Calculated properties

DFT-LDA run on Ag2CuSnTe4 [C2, no. 5] (remark: doubtful: it includes the strain energy of another functional's geometry) finished: energy relative to the I-42m ordering = -7.173 meV/atom
TM run on Cu3AsSe4 [Pmm2] (remark: doubtful: it includes the strain energy of another functional's geometry) finished: energy relative to the I-42m ordering = 53.62 meV/atom
HSE06 hybrid DFT run on Cu2ZnSiTe4 [P1] (remark: doubtful: it includes the strain energy of another functional's geometry) finished: energy relative to the I-42m ordering = 6.076 meV/atom
PBEsol0 run on Cu2MgCl4 [Aem2] (remark: doubtful: it includes the strain energy of another functional's geometry) finished: energy relative to the I-42m ordering = 21.94 meV/atom
r2SCAN meta-GGA run on Ag2CdSnSe4 [Aem2, no. 39] finished: energy relative to the I-42m ordering = 72.39 meV/atom
HSE06 hybrid DFT run on LiHg2TlTe4 [P1, no. 1] (remark: doubtful: it includes the strain energy of another functional's geometry) finished: energy relative to the I-42m ordering = 3.852 meV/atom
DFT-LDA run on Ag2CdSiTe4 [C2] (remark: doubtful: it includes the strain energy of another functional's geometry) finished: energy relative to the I-42m ordering = -5.265 meV/atom
Stillinger-Weber (force field) run on Cd3HgTe4 [Amm2, no. 38] finished: energy relative to the I-42m ordering = 0.009 meV/atom
BLYP run on Cu2ZnGeTe4 [Aem2, no. 39] (remark: doubtful: it includes the strain energy of another functional's geometry) finished: energy relative to the I-42m ordering = 0.514 meV/atom
DFT-LDA run on Rb2CsNbO4 [Ama2, no. 40] (remark: doubtful: it includes the strain energy of another functional's geometry) finished: energy relative to the I-42m ordering = 22.50 meV/atom
DFT (PBEsol) run on Cu2HgSnTe4 [Ama2, no. 40] finished: energy relative to the I-42m ordering = 11.69 meV/atom
RPA@r²SCAN run on Mg2SnSiN4 [I-4] finished: energy relative to the I-42m ordering = -26.45 meV/atom
PET-OMat-S (machine-learned potential) run on In4AsSb3 [Pmm2] finished: energy relative to the I-42m ordering = 1.579 meV/atom
AM05 run on Mg2AuInS4 [Pmm2] finished: energy relative to the I-42m ordering = 44.23 meV/atom
r2SCAN meta-GGA run on Li2HgSiSe4 [C2, no. 5] finished: energy relative to the I-42m ordering = 0.700 meV/atom
r²SCAN+rVV10 run on Cu2CrSe4 [Ama2, no. 40] (remark: doubtful: it includes the strain energy of another functional's geometry) finished: energy relative to the I-42m ordering = 111.2 meV/atom
SG4 run on MgGa2SiAs4 [Ama2, no. 40] finished: energy relative to the I-42m ordering = 42.89 meV/atom
PET-OMat-S (machine-learned potential) run on AgCu2GaTe4 [Pmm2] finished: energy relative to the I-42m ordering = 5.994 meV/atom
PBEsol+D3(BJ) run on Cu2CdSiTe4 [Aem2, no. 39] finished: energy relative to the I-42m ordering = 21.46 meV/atom
DFT-LDA run on Cd2GeSe4 [Aem2, no. 39] (remark: doubtful: it includes the strain energy of another functional's geometry) finished: energy relative to the I-42m ordering = 32.49 meV/atom
HSE06 hybrid DFT run on MgHgZn2Te4 [C2, no. 5] finished: energy relative to the I-42m ordering = -4.497 meV/atom
AM05 run on HfTi2Pt4Sb4 [Ama2, no. 40] (remark: doubtful: it includes the strain energy of another functional's geometry) finished: energy relative to the I-42m ordering = -2.406 meV/atom
MS-PBEl run on LiCuAg2Cl4 [Amm2, no. 38] (remark: doubtful: it includes the strain energy of another functional's geometry) finished: energy relative to the I-42m ordering = -0.783 meV/atom
r2SCAN meta-GGA run on Ag2Li2TiS4 [Cm, no. 8] (remark: doubtful: it includes the strain energy of another functional's geometry) finished: energy relative to the I-42m ordering = -18.46 meV/atom